| Crystal | Space group | System | Theory | Remark | Result | measured |
|---|---|---|---|---|---|---|
| orthorhombic YAlGeO5 | Pbam, orthorhombic | Si incorporated on the Ge sublattice (SiGe), on 1 of 4 sublattice sites | BEEF-vdW | - | calculated widest DOS gap near the Fermi level E_F 4.484 eV; calculated E_gap (HOMO-LUMO) 4.484 eV | - |
| Cd2ZnSeTe2 | I-4m2 | neutral Te-on-Se antisite, 30-atom cell | DFT-r2SCAN | - | calculated widest DOS gap near the Fermi level E_F 1.169 eV; calculated E_gap (HOMO-LUMO) 1.169 eV | - |
| triclinic CsLi2YBr6 | P1, triclinic | Cd incorporated on the Li sublattice (CdLi) (site 2 of 2), on 1 of 6 sublattice sites | DFT-HSE06 | - | calculated widest DOS gap near the Fermi level E_F 2.611 eV; calculated E_gap (HOMO-LUMO) 1.259 eV; total magnetic moment per cell 1 Bohr magnetons; highest spin moment of any atom 0.412 Bohr magnetons | - |
| chalcopyrite CdSnP2 | - | Se incorporated on the Cd sublattice (SeCd), 25% Se doping | HISS | - | calculated widest DOS gap near the Fermi level E_F 0.925 eV; calculated E_gap (HOMO-LUMO) 0.925 eV | undoped CdSnP2 (chalcopyrite, I-42d): band gap = 1.15 eV |
| Ba3NiO4 | R-3c | Ge substituting for Ni, 1 in 4 | HLE16 | doubtful: the result may have an error that comes from the set-up or the analysis | calculated widest DOS gap near the Fermi level E_F 2.081 eV | - |
| monoclinic KH3Cu2P2O8F2 | C2/m, monoclinic | neutral vacant O site (VO) (site 3 of 3), periodic cell with 36 atoms | DD-RSH-CAM | doubtful | calculated widest DOS gap near the Fermi level E_F 6.924 eV | - |
| trigonal SiSb4Te7 | P-3m1, trigonal | - | DFT-HSE06 | - | calculated widest DOS gap near the Fermi level E_F 0.531 eV; calculated E_gap (HOMO-LUMO) 0.531 eV | - |
| double perovskite MgLa2GeO6 | - | - | DD-RSH-CAM | - | calculated widest DOS gap near the Fermi level E_F 7.267 eV; calculated E_gap (HOMO-LUMO) 7.267 eV | - |
| ferroelectric LiNbO3 | R3c, rhombohedral | Sb incorporated on the Li sublattice (SbLi), on 1 of 8 sublattice sites | BEEF-vdW | doubtful: the moment doesn't fit the electron count, so bands are partly filled on this k-mesh | calculated widest DOS gap near the Fermi level E_F 1.866 eV; calculated E_gap (HOMO-LUMO) 0.000 eV | undoped LiNbO3 (R3c): band gap = 4.0 eV (approximate value) |
| triclinic SiSSe | P-1, triclinic | As incorporated on the S sublattice (AsS), on 1 of 12 sublattice sites | DD-r²SCANH | doubtful | calculated widest DOS gap near the Fermi level E_F 2.510 eV | - |
| BaCdSbF | P4/nmm | - | DFT-r2SCAN | - | calculated widest DOS gap near the Fermi level E_F 0.562 eV; calculated E_gap (HOMO-LUMO) 0.562 eV | - |
| monoclinic KLaGeS4 | P21, monoclinic | neutral vacant La site (VLa), periodic cell with 28 atoms | PBEsol0 | - | calculated widest DOS gap near the Fermi level E_F 2.856 eV; total magnetic moment per cell 1 Bohr magnetons; highest spin moment of any atom 0.161 Bohr magnetons | undoped KLaGeS4 (monoclinic, P21): band gap = 3.4 eV |
| wolframite InTaO4 | P2/c | - | DD-RSH-CAM | - | calculated widest DOS gap near the Fermi level E_F 6.498 eV; calculated E_gap (HOMO-LUMO) 6.498 eV | - |
| monoclinic NiWO4 | C2/m, monoclinic | Ga incorporated on the Ni sublattice (GaNi) (site 2 of 2), on 1 of 4 sublattice sites | CAM-B3LYP | - | calculated widest DOS gap near the Fermi level E_F 4.559 eV; calculated E_gap (HOMO-LUMO) 0.000 eV; total magnetic moment per cell 5 Bohr magnetons; highest spin moment of any atom 1.736 Bohr magnetons | undoped NiWO4 (wolframite, P2/c): band gap = 2.97 eV |
| CdZn2Se3 | - | freestanding sheet | HSEsol | - | calculated widest DOS gap near the Fermi level E_F 3.069 eV; calculated E_gap (HOMO-LUMO) 3.069 eV | - |
| Ba2MgH6 | Fm-3m | - | DFT-r2SCAN | - | calculated widest DOS gap near the Fermi level E_F 2.940 eV; calculated E_gap (HOMO-LUMO) 2.940 eV | - |